Computed values

ScAu on 3C-SiC(110); r2SCAN; energy per unit interface area 1.60 J/m²
2D heterostructure In2Se3-tet/HfSe3; r2SCAN+rVV10 with HSE06 band edges; barrier height for electrons going from the bottom layer to the top layer 0.634 eV
hexagonal GdInO3(10-10)/zinc-blende AlSb(100); r2SCAN+rVV10; work of interfacial separation 1.84 J/m²; minimum interfacial distance 1.77 Å; interfacial dipole shift -1.91 eV
Rh(111)/Ti-terminated PbTiO3(100); r2SCAN+rVV10 (remark: this method failed a lab check: a work of adhesion's change between two substrates); work of separation (WoS) 1.70 J/m²; adhesion work (no more than twice the surface energy of the metal) 1.70 J/m²; angle of contact 111 °
KTa0.25Nb0.75O3/LaScO3 on KTa0.25Nb0.75O3(001); a dielectric-dependent hybrid+SOC (remark: this method failed a lab check: barrier for electrons); barrier height for electrons going from the first layer to the second layer 3.108 eV
monoclinic BiO2(100) with an orthorhombic Bi2SiO5(100) overlayer; r2SCAN+rVV10 with HSE06 band edges; barrier height for holes going from the film to the substrate 0.44 eV
hexagonal Pd2Si(0001)/body-centered tetragonal In(101); r2SCAN+rVV10; work of interfacial separation 2.03 J/m²; minimum interfacial distance 2.67 Å; work function difference (film minus the substrate) 0.69 eV
Sc3Si5/GaP(100) metal-semiconductor junction; r2SCAN with HSE06 band edges (remark: this method failed a lab check: a barrier's change between two contacts on one III–V crystal; this method failed a lab check: a barrier's change between two nitrides or other such compounds on Si or Ge); n-SBH 0.95 eV; p-SBH 1.29 eV
cubic SrF2(110) with a kesterite Cu2ZnGeTe4(100) overlayer; r2SCAN+rVV10 with HSE06 band edges; barrier height for holes going from the film to the substrate 4.03 eV; barrier height for electrons going from the substrate to the film -4.65 eV
hexagonal ZnO(0001)A/cubic CeO2(111); r2SCAN+rVV10; work of interfacial separation 1.34 J/m²; minimum interfacial distance 1.99 Å; interfacial dipole shift 0.46 eV
tetragonal Y2BiO2(101) on a tetragonal CuBSe2(110) substrate; r2SCAN+rVV10 with HSE06 band edges (remark: this method failed a lab check: a barrier's change between two metals on one substrate); n-SBH 1.01 eV; p-SBH 1.33 eV
Mo3Zn/a-ZrO2 interface; r2SCAN (remark: a learned potential made the glass; this method failed a lab check: effective work function on HfO₂); effective workfunction Φ_eff 3.998 eV
rhombohedral BaTiO3(11-20) with a monoclinic Cu2SiSe3(010) overlayer; r2SCAN+rVV10 with HSE06 band edges; barrier height for holes going from the film to the substrate 3.14 eV; barrier height for electrons going from the substrate to the film 0.89 eV
Pd(111) on MgSiN2(010) (β-NaFeO2 structure); r2SCAN+rVV10; interface distance d_int 1.84 Å
R-3m Ti8C5(0001) on P21/c Ca3WO6(001); r2SCAN+rVV10 with HSE06 band edges (remark: this method failed a lab check: a barrier's change between two metals on one substrate); n-SBH 0.21 eV; p-SBH 4.41 eV
GaSb0.625As0.375/Al0.5625In0.4375As heterostructure (substrate: InP(110)); HSE06+SOC; barrier height for electrons going from the first layer to the second layer 0.020 eV; barrier height for holes going from the first layer to the second layer 0.833 eV; calculated energy gap of the first layer 0.645 eV; calculated energy gap of the second layer 1.497 eV